Simulation summary

monoclinic SnPb₅S₃Te₂Se (space group Cm) | WC (remark: doubtful: it includes the strain energy of another functional's geometry) | energy relative to the composition-weighted average of SnPb₅S₃Te₃ and SnPb₅S₃Se₃ in their Cm forms: -6.251 meV atom⁻¹